Calculated properties

compound; symmetry; functional; result
Cu2Sb2S5; #12; HSE06; calculated band gap 0.00 eV
TaFe2B2; I4/mmm; r2SCAN; mean interband ε2 from 800 to 2500 nm 35
zinc disulfate; #2; r2SCAN; "elastic constant (C45) -6.1 GPa; elastic constant (C46) -2.2 GPa; elastic constant (C56) 3.3 GPa"
IrTi2Te6; #12; r²SCAN+rVV10; bulk modulus 31 GPa
La3Ga2Ge2; C2/m; r2SCAN; "plasma frequency 2.73 eV; rms Fermi velocity 3.77 ×10⁵ m/s; resistivity times mean free path 26.8 ×10⁻¹⁶ Ω m²; lowest plasma frequency 2.47 eV; highest plasma frequency 2.91 eV; resistivity times mean free path along best axis 24.7 ×10⁻¹⁶ Ω m²"
SnTb2S5; #55; r2SCAN; "mean Bader charge (Tb) 1.96 e; mean Bader charge (Sn) 1.70 e; mean Bader charge (S) -1.13 e"
HfThSr2P4; #10; r²SCAN+rVV10; "absorption of a small sphere in water (400 to 700 nm) 13 μm²/μm³; absorption of a small sphere in water (700 to 1350 nm) 3.3 μm²/μm³"
BiY4TeSe2; #10; r²SCAN+rVV10; "mean Bader basin volume (Y) 16.7 Å³; mean Bader basin volume (Bi) 41.7 Å³; mean Bader basin volume (Te) 40.1 Å³; mean Bader basin volume (Se) 32.5 Å³"
NaSi3As3; #55; r2SCAN; "field gradient Vzz (Na) 0.40 ×10²¹ V/m²; field gradient's asymmetry (Na) 0.59; quadrupole coupling size (Na) 1.00 MHz; highest NQR line (Na) 0.529 MHz"
ScZr2Zn; Cm; r2SCAN; "plasma frequency 2.60 eV; rms Fermi velocity 2.60 ×10⁵ m/s; resistivity times mean free path 20.5 ×10⁻¹⁶ Ω m²; lowest plasma frequency 2.22 eV; highest plasma frequency 3.06 eV; resistivity times mean free path along best axis 16.1 ×10⁻¹⁶ Ω m²"
Au3Rb2Fr; #123; r2SCAN; "hole mass (in the ab plane) 0.23 m_e; hole mass (along c) 0.22 m_e"
Sr3Te2S; #164; r²SCAN+rVV10; "hole mass (in the ab plane) 0.57 m_e; hole mass (along c) 1.2 m_e"
PuCl3; P63/m; r²SCAN shifted to the HSE06 gap; "onset of direct absorption at 1 per μm 3.26 eV; calculated onset above band gap 0.06 eV; onset of direct absorption at 10 per μm 6.20 eV; direct absorption at 589 nm 0.00 per μm; efficiency of an ideal solar cell 0.5 μm thick by direct absorption 2.2 %"
Sn4TeSeS2; #10; r²SCAN+rVV10; elastic constant (C46) 22.5 GPa
SnZr2La; #63; r2SCAN; "shear modulus 35.1 GPa; Young's modulus 89.6 GPa; Poisson ratio 0.28; density 6.53 g/cm³; hydrostatic bulk modulus 66.6 GPa; universal anisotropy index 0.75"
SnYF7; #14; r2SCAN; bulk modulus 53 GPa